## Cu12Zn5Ga2 in C2/m
DFT (r2SCAN) results
resistivity times mean free path along worst axis: 12.0 ×10⁻¹⁶ Ω m²

## Rb3AuClF in P21/m
r2SCAN+rVV10 results
theoretical least direct gap with spin-orbit coupling: 3.47 eV

## Ni3SnSe4 in C2
DFT (r2SCAN) results
hydrostatic bulk modulus: 47.6 GPa

## BiSn4Te7 in P-3m1
r2SCAN+rVV10 results
mean interband ε2 from 800 to 2500 nm: 20

## LaCu11Ga in C2/m
DFT (r2SCAN) results
states at the Fermi level per eV per atom of its element (La 5d): 0.80
states at the Fermi level per eV per atom of its element (La 4f): 0.062
states at the Fermi level per eV per atom of its element (Cu 3d): 0.093
states at the Fermi level per eV per atom of its element (Ga 4s): 0.076
states at the Fermi level per eV per atom of its element (Ga 4p): 0.46

## KCd2MnBr8 in P-1
r2SCAN+U+rVV10 results
effective density of valence states at 300 K: 9.3e+19 per cm³
distance to the next valence band of its spin: 0.03 eV
distance to the valence top of the other spin: 0.18 eV

## MnSbSe2I in C2/m
r2SCAN+rVV10 results
theoretical least direct gap slope with log volume: -1.74 eV
log moment slope with log volume: 0.12
hydrostatic bulk modulus: 34.4 GPa

## Sc2Zr4In3N3 in C2/c
DFT (r2SCAN) results
states at the Fermi level per eV per atom of its element (Sc 3d): 0.33
states at the Fermi level per eV per atom of its element (Zr 4d): 0.41
states at the Fermi level per eV per atom of its element (In 5s): 0.024
states at the Fermi level per eV per atom of its element (In 5p): 0.13
states at the Fermi level per eV per atom of its element (N 2p): 0.029

## Cs6OsP4 in P63mc
r2SCAN+rVV10 results
theoretical band gap with spin-orbit coupling: 0.00 eV

## C14H10O6S in P21/m
r2SCAN+rVV10 results
energy above hull: 209 meV/atom
cohesive energy: 5.26 eV/atom
density: 1.73 g/cm³

## zinc selenide in R3m
DFT (r2SCAN) results
electrons per atom (filled shells, Zn 3d): 10
band centre from the valence band top (filled shells, Zn 3d): -6.41 eV
electrons per atom (filled shells, Se 4p): 5.2
band centre from the valence band top (filled shells, Se 4p): -2.49 eV

## RuGa2 in Fddd
r2SCAN shifted to the HSE06 gap results
refractive index at long wavelengths: 4.69
electronic permittivity: 22.0
refractive index at 589 nm: 5.15
birefringence at long wavelengths: 0.434
birefringence at 589 nm: 0.782
onset of direct absorption at 1 per μm: 1.52 eV